Calculated properties

Within PBEsol, GaSb (gallium antimonide) in #225 is found to have a V/N of 23.1 Å3/atom. Within PBEsol, PdIn in #221 is found to have a V/N of 17.1 Å3/atom.